Compound; Functional; Result
film of Im-3m V(100) on Fm-3m TiC(100), coincidence cell 2; r2SCAN+rVV10; "interface separation energy 3.59 J m⁻²; minimum distance across the interface d_min 2.06 Å; contact potential difference V_CPD -0.838 eV"
film of Fd-3m Si(100) on Pnma Sr₂Sn(001); r2SCAN+rVV10; "interface separation energy 1.59 J m⁻²; minimum distance across the interface d_min 2.66 Å; interfacial dipole 2.24 eV"